PBEsol gives tetragonal Ba2CdN2 (I4/mmm) (ε_[110] = -0.5%, uniaxial) (remark: doubtful) a hole mass (harmonic mean over directions) of 0.918 m_e.